Calculated properties

Mg1 Pd2 Ti1 (Fm-3m, No. 225), on the lattice of MgHfPd2 by BEEF-vdW → lowest zone-centre optic mode frequency (negative when imaginary) 76.79 cm⁻¹
Ca1 Cl4 (P-1, No. 2), on the lattice of SrCl4 by PBEsol → lowest zone-centre optic mode frequency (negative when imaginary) 35.44 cm⁻¹, orientationally averaged electronic relative permittivity εr,∞ 3.512, mean long-wavelength refractive index 1.874
Ba2 Co1 O3 (Immm, No. 71) by r2SCAN → lowest zone-centre optic mode frequency (negative when imaginary) 89.04 cm⁻¹
SeO2 (Aea2) by PBEsol+D3(BJ) → lowest zone-centre optic mode frequency (negative when imaginary) -57.94 cm⁻¹
Co3 Fe2 Mn1 (P2/m, No. 10) by MEAM (force field) → lowest zone-centre optic mode frequency (negative when imaginary) 101.8 cm⁻¹
Cu1 In1 Mg1 Sn1 (P3m1, No. 156) by PET-MAD-S 1.6 (machine-learned potential) → lowest zone-centre optic mode frequency (negative when imaginary) 76.78 cm⁻¹
C3 Ga1 N1 Sn3 (Pm, No. 6) by r2SCAN → lowest zone-centre optic mode frequency (negative when imaginary) 100.2 cm⁻¹
Br1 Cl5 Cs2 Pb2 (Cm, No. 8) by PBEsol → lowest zone-centre optic mode frequency (negative when imaginary) 25.77 cm⁻¹, orientationally averaged electronic relative permittivity εr,∞ 3.707, mean long-wavelength refractive index 1.925
double perovskite Ca3WO6 by HSE06 → lowest zone-centre optic mode frequency (negative when imaginary) 77.29 cm⁻¹
Cu3 Pt2 (R-3m, No. 166) by EAM (force field) → lowest zone-centre optic mode frequency (negative when imaginary) 40.19 cm⁻¹
CaSc2ZrO6 (R3), at 2.5 GPa by r²SCAN+D3(BJ) → lowest zone-centre optic mode frequency (negative when imaginary) 183.4 cm⁻¹, orientationally averaged electronic relative permittivity εr,∞ 4.187, mean long-wavelength refractive index 2.046, ne − no -0.070
Cd3Zn2Sn (P4/mmm) by HSE06 → lowest zone-centre optic mode frequency (negative when imaginary) -35.80 cm⁻¹